Calculated properties

Crystal; Space group; Case; Method; Remark; Heat of solution of the dopant at saturation [eV]
Nb18Ga11Sn; #5; tin dissolved at low concentration; r²SCAN; with the Sn on Nb; 0.60